crystal  space group  case  method  result
cubic ZnCo  Pm-3m, No. 221  -  PBEsol  electronic density of states near the Fermi level (within about 0.2 eV) 1.454 states/eV per atom; average electron speed at the Fermi level 2.100 10⁵ m/s; electron spin polarization in an energy window around E_F -80.19 %; shear modulus (VRH average) 69.50 GPa; VRH-averaged elastic modulus E 185.1 GPa; elastic stiffness constant C11 212.5 GPa
hexagonal TaMoS2Se2  P-6m2, No. 187  -3% isotropic strain within the (0001) plane  PBE+D3(BJ)  a-axis length 3.187 angstrom; lattice parameter c 12.48 angstrom; theoretical density 7.551 g/cm3; mean NN distance 2.482 angstrom; d_min(Se–first shell) 2.558 angstrom; distance from Se to its farthest first-shell neighbor 2.558 angstrom